SiF2CH3 on the (0001) surface of ruthenium was studied in rev-vdW-DF2 (remark: this method missed its lab check), where its E_f (vs. CH4(g), SiH4(g), HF(g), H2(g)) equals -3.52 eV.